Computed values

wurtzite InAs, +0.8% biaxial strain in the (10-10) plane / GFN1-xTB (tight binding) / E_strain: 0.810 meV/atom / mean in-plane stress (negative in compression): 0.594 GPa
Sr2HfTiO6 (I4/m), +4.5% shear strain between [001] and [110] / r²SCAN / E_strain: 7.278 meV/atom / shearing stress (τ): 4.393 GPa
BaSrTi2O6 (P4mm), +1.6% biaxial strain in the (001) plane / r²SCAN / E_strain: 6.099 meV/atom / mean in-plane stress (negative in compression): 5.090 GPa
Sn4Se3SC4N4F4 (Pm), +1.5% biaxial strain in the (001) plane, other dimensions held / r²SCAN+rVV10 / E_strain: 0.898 meV/atom / mean in-plane stress (negative in compression): 0.757 GPa
In7Pb5 (Pmm2, orthorhombic), +1.5% biaxial strain in the (001) plane / r²SCAN (remark: doubtful) / E_strain: 1.693 meV/atom
orthorhombic FeB4, -1.5% biaxial strain in the (001) plane / PET-OMat-S (machine-learned potential) / E_strain: 6.419 meV/atom / mean in-plane stress (negative in compression): -9.967 GPa
FeIr3 (Pm-3m, cubic), -0.8% uniaxial strain along [001] / PET-OMat-S (machine-learned potential) / E_strain: 0.786 meV/atom / axial stress under uniaxial loading (tensile positive): -2.228 GPa
Zn2PN3 (Cmc21), +1% biaxial strain in the (001) plane / PET-OMAD-S (machine-learned potential) / E_strain: 2.448 meV/atom / mean in-plane stress (negative in compression): 3.709 GPa
TiIr (P4/mmm), -2.4% uniaxial strain along [001], other dimensions held / vdW-DF-cx (remark: doubtful) / E_strain: 10.53 meV/atom
W2Mo2S5Te3 (P3m1), -1.6% uniaxial strain along [11-20] / BEEF-vdW / E_strain: 3.082 meV/atom / axial stress under uniaxial loading (tensile positive): -2.789 GPa
TaNb9 (P4/mmm), -1% biaxial strain in the (001) plane / GFN1-xTB (tight binding) / E_strain: 1.385 meV/atom / mean in-plane stress (negative in compression): -1.446 GPa
CdIn2SiO6 (R3, rhombohedral), +1.5% uniaxial strain along [0001] / r²SCAN / E_strain: 1.582 meV/atom / axial stress under uniaxial loading (tensile positive): 3.313 GPa
UPt4B (P6/mmm), +0.5% biaxial strain in the (11-20) plane / PET-OMat-S (machine-learned potential) / E_strain: 0.778 meV/atom / mean in-plane stress (negative in compression): 1.516 GPa
Ca3Cu2O4Cl2 (I4/mmm, tetragonal), +2% biaxial strain in the (100) plane / PET-OMat-S (machine-learned potential) / E_strain: 3.839 meV/atom / mean in-plane stress (negative in compression): 2.020 GPa
MgCd3Se4 (C2/m, monoclinic), +2% uniaxial strain along [100] / CHGNet 0.3.0 (machine-learned potential) / E_strain: 0.814 meV/atom / axial stress under uniaxial loading (tensile positive): 0.544 GPa
CaCu3O4 (Cmmm, orthorhombic), -1% uniaxial strain along [010] / GGA-PBEsol (remark: doubtful) / E_strain: 1.028 meV/atom / axial stress under uniaxial loading (tensile positive): -2.721 GPa
Zr2WRu3Si3 (Amm2), -1.5% biaxial strain in the (001) plane / MACE-MPA-0 (machine-learned potential) / E_strain: 6.756 meV/atom / mean in-plane stress (negative in compression): -4.939 GPa
C10H10Cl2CdN6O2 (P-1), -1.2% biaxial strain in the (001) plane / rVV10 / E_strain: 0.335 meV/atom / mean in-plane stress (negative in compression): -0.440 GPa
CuInSe2 (R-3m, rhombohedral), +3% biaxial strain in the (0001) plane, other dimensions held / HISS / E_strain: 18.73 meV/atom / mean in-plane stress (negative in compression): 4.620 GPa
K2SrCd2Te4 (C2/m, monoclinic), -0.8% biaxial strain in the (010) plane / r²SCAN / E_strain: 0.736 meV/atom / mean in-plane stress (negative in compression): -0.316 GPa
Sb8Se5STe6 (Cm, monoclinic), +1.5% uniaxial strain along [100] / MACE-MPA-0+D3(BJ) (machine-learned potential) / E_strain: 0.535 meV/atom / axial stress under uniaxial loading (tensile positive): 0.392 GPa
alpha-NbO2 (I41/a), -0.5% biaxial strain in the (001) plane / MACE-MPA-0 (machine-learned potential) / E_strain: 0.555 meV/atom / mean in-plane stress (negative in compression): -1.440 GPa
IrF4 (Fdd2), +1% biaxial strain in the (100) plane, other dimensions held / MACE-MPA-0 (machine-learned potential) (remark: doubtful: it relaxed to a cell whose proportions differ from the given one's by over 8%) / E_strain: 0.812 meV/atom / mean in-plane stress (negative in compression): 0.907 GPa
Al2GaP2As (I4mm), +1.5% biaxial strain in the (110) plane, other dimensions held / PET-OMAD-S (machine-learned potential) / E_strain: 5.228 meV/atom / mean in-plane stress (negative in compression): 3.234 GPa
Zr2Pt2Te3Se5 (Pm, monoclinic), -0.8% uniaxial strain along [010] / BEEF-vdW / E_strain: 0.502 meV/atom / axial stress under uniaxial loading (tensile positive): -0.667 GPa
Fe2Co9Pd (P3m1, trigonal), +2% uniaxial strain along [0001], other dimensions held / MACE-MPA-0 (machine-learned potential) / E_strain: 4.448 meV/atom / axial stress under uniaxial loading (tensile positive): 5.956 GPa
Rh, +2% uniaxial strain along [110] / MEAM (force field) / E_strain: 6.557 meV/atom / axial stress under uniaxial loading (tensile positive): 7.448 GPa
TlSe-type InGaTe2, +3% uniaxial strain along [100] / r²SCAN / E_strain: 2.120 meV/atom / axial stress under uniaxial loading (tensile positive): 0.761 GPa
Ca2Ga2O5 (Ima2), -2.4% uniaxial strain along [010] / PET-OMAD-S (machine-learned potential) / E_strain: 3.738 meV/atom / axial stress under uniaxial loading (tensile positive): -4.055 GPa
NaSrHfNbO6 (F-43m, cubic), +3% biaxial strain in the (001) plane / SevenNet-0+D3(BJ) (machine-learned potential) / E_strain: 28.26 meV/atom / mean in-plane stress (negative in compression): 10.70 GPa
Pb4SSe2Te (F222, orthorhombic), -1.5% biaxial strain in the (110) plane / GGA-PBEsol (remark: doubtful: it relaxed to a cell whose proportions differ from the given one's by over 8%) / E_strain: 4.031 meV/atom / mean in-plane stress (negative in compression): -1.526 GPa
Ba2Pd6GaAs (R-3m, rhombohedral), -0.5% uniaxial strain along [0001] / HSE / E_strain: 0.111 meV/atom / axial stress under uniaxial loading (tensile positive): -0.292 GPa